- AgBr2 (space group P-1): HSEsol magnetization M 0.00 μB/atom
- ZrTiCu (space group Cmcm): DFT (PBE) volume per atom 17.4 Å^3/atom